Computed values

non-crystalline HfO2 with 6.7 F atoms per square nanometre, ligand transfer F* + SiHCl(CH3)2 → H* + SiFCl(CH3)2, which hands H to a top Hf atom (originally bonded to 5 F and 1 O), 1.19 nm² cell / RPBE//r2SCAN+rVV10 (remark: not checked against measurements; one patch of a glass that a learned potential made; the surface is metastable, as it has a lower form) / adsorption energy E_ads prior to reaction, with negative values for exothermic adsorption 0.15 eV / energy of the separated products relative to the separated reactants 0.80 eV / energy of the adsorbed products relative to the separated reactants, before desorption 1.22 eV / ΔE_des of the gaseous product -0.42 eV
cubic diamond (carbon), substitutional copper (Cu(C)), charge -1, 2 unpaired electrons, no free-carrier scattering / PBEsol (partly with r2SCAN force constants) + T-matrix and Boltzmann transport (remark: the same calculation in r2SCAN missed its lab check on dopants that give free carriers; leaves out scattering by the defect's spin or reorientation; rough, as it's largely extrapolated to long waves; rough, as its spin state depends on the k-points) / lattice thermal conductivity κ_L (300 K, 1e21 defects/cm³) 110 W/(m K)